| formula | symmetry | case | theory | result | expt. |
|---|---|---|---|---|---|
| InAl₄As₂Sb₃ | Cm | +1% uniaxial strain along [010] | GGA-PBEsol | wavenumber of the lowest-lying optical phonon at the Brillouin zone centre (negative if imaginary) 40.72 cm^-1 | - |
| ZrAu6Al | P4/mmm | - | MACE-MPA-0 (machine-learned potential) | wavenumber of the lowest-lying optical phonon at the Brillouin zone centre (negative if imaginary) 33.66 cm^-1 | - |
| aluminum niobate | P2/c | -2% biaxial strain in the (100) plane | GGA-PBEsol | wavenumber of the lowest-lying optical phonon at the Brillouin zone centre (negative if imaginary) 150.1 cm^-1; direction-averaged optical dielectric constant 5.096; direction-averaged n(0) 2.257 | - |
| aluminum antimonide | P4₂/mnm | - | GGA-PBEsol | wavenumber of the lowest-lying optical phonon at the Brillouin zone centre (negative if imaginary) 11.61 cm^-1 | - |
| Cs₄Cd₂SnSi | Amm2 | - | r2SCAN meta-GGA | wavenumber of the lowest-lying optical phonon at the Brillouin zone centre (negative if imaginary) 30.53 cm^-1 | - |
| rhombohedral aluminum carbide | - | +5.4% shear strain between [0001] and [11-20] | GGA-PBEsol | wavenumber of the lowest-lying optical phonon at the Brillouin zone centre (negative if imaginary) 159.3 cm^-1; direction-averaged optical dielectric constant 8.168; direction-averaged n(0) 2.858 | unstrained Al4C3 (hexagonal, R-3m): refractive index 2.7 (at 589 nm) |
| CoNiCu | P3m1 | - | MACE-MPA-0 (machine-learned potential) | wavenumber of the lowest-lying optical phonon at the Brillouin zone centre (negative if imaginary) 105.2 cm^-1 | - |
| PbB₂SnO₆ | R3̄ | +3% uniaxial strain along [0001] | r2SCAN meta-GGA | wavenumber of the lowest-lying optical phonon at the Brillouin zone centre (negative if imaginary) 80.19 cm^-1; direction-averaged optical dielectric constant 3.679; direction-averaged n(0) 1.918; Δn (ne − no) -0.065 | - |
| VW₂CN₂ | C2 | - | GGA-PBEsol | wavenumber of the lowest-lying optical phonon at the Brillouin zone centre (negative if imaginary) 223.2 cm^-1 | - |
| CuAgZnGeS4 | I-4 | +3.38% shear strain between [110] and [001] | HSE06 hybrid DFT | wavenumber of the lowest-lying optical phonon at the Brillouin zone centre (negative if imaginary) 61.08 cm^-1 | - |
| Ba₂IrZnN | P4/mmm | +1% uniaxial strain along [110] | HSE06 hybrid DFT | wavenumber of the lowest-lying optical phonon at the Brillouin zone centre (negative if imaginary) 29.19 cm^-1 | - |
| MgCdZn₂S₄ | R3m | -3.6% uniaxial strain along [11-20] | GGA-PBEsol | wavenumber of the lowest-lying optical phonon at the Brillouin zone centre (negative if imaginary) 39.21 cm^-1; direction-averaged optical dielectric constant 5.665; direction-averaged n(0) 2.380 | - |
| IrPt3Rh4 | R-3m | - | r2SCAN meta-GGA | wavenumber of the lowest-lying optical phonon at the Brillouin zone centre (negative if imaginary) 101.9 cm^-1 | - |
| TaRhCo | P6₃/mmc | +3% biaxial strain in the (0001) plane, other dimensions held | r2SCAN meta-GGA | wavenumber of the lowest-lying optical phonon at the Brillouin zone centre (negative if imaginary) 68.09 cm^-1 | - |
| dolomite CaMgC₂O₆ | - | - | r2SCAN meta-GGA | wavenumber of the lowest-lying optical phonon at the Brillouin zone centre (negative if imaginary) 152.2 cm^-1 | - |
| CuAl₄InO₈ | R3m | - | r²SCAN+D3(BJ) | wavenumber of the lowest-lying optical phonon at the Brillouin zone centre (negative if imaginary) 87.86 cm^-1 | - |
| Ba₃SrNb₂O₉ | P3̄m1 | -1.5% biaxial strain in the (10-10) plane | SevenNet-0 (machine-learned potential) | wavenumber of the lowest-lying optical phonon at the Brillouin zone centre (negative if imaginary) -93.37 cm^-1 | - |
| CuGaGe | P4/nmm | - | GGA-PBEsol | wavenumber of the lowest-lying optical phonon at the Brillouin zone centre (negative if imaginary) 69.86 cm^-1; phonon contribution to the basal-plane electrical resistivity at 300 K 13.95 μΩ cm; c-axis electron-phonon resistivity at 300 K 14.86 μΩ cm; electron-phonon coupling strength λ 0.748; 300 K electron mean free path 7.224 nm | - |
| MgLaScCd | F-43m | +2% uniaxial strain along [100] | SevenNet-0 (machine-learned potential) | wavenumber of the lowest-lying optical phonon at the Brillouin zone centre (negative if imaginary) 73.97 cm^-1 | - |
| Ca₂SrHf₂O₇ | I4/mmm | - | r2SCAN meta-GGA | wavenumber of the lowest-lying optical phonon at the Brillouin zone centre (negative if imaginary) -108.2 cm^-1; direction-averaged optical dielectric constant 3.909; direction-averaged n(0) 1.977; Δn (ne − no) 0.029 | - |
| ordered Ge₀.₂₅Si₀.₇₅ | Pmmn | - | AM05 | wavenumber of the lowest-lying optical phonon at the Brillouin zone centre (negative if imaginary) 98.55 cm^-1 | - |
| spinel CdAl2O4 | Fd-3m | - | r²SCAN+D3(BJ) | wavenumber of the lowest-lying optical phonon at the Brillouin zone centre (negative if imaginary) 141.9 cm^-1; direction-averaged optical dielectric constant 3.431; direction-averaged n(0) 1.852; Δn (ne − no) 0.000 | - |
| CuIn₃P₂Te₂ | P4̄m2 | - | PET-OMat-S+D3(BJ) (machine-learned potential) | wavenumber of the lowest-lying optical phonon at the Brillouin zone centre (negative if imaginary) 37.78 cm^-1 | - |
| LiAgRuH₆ | P6̄m2 | - | GGA-PBEsol | wavenumber of the lowest-lying optical phonon at the Brillouin zone centre (negative if imaginary) -380.8 cm^-1 | - |